First-principles data

Compound & Space group & System & Theory & Longest distance from Fe to its first shell of neighbours [Å] & Strain normal to the (001) plane [%] \\
\hline
Fe$_5$Co$_2$ & Fmmm & -1.2% equibiaxial strain in (001) & DFT-PBE & 2.478 & 0.826 \\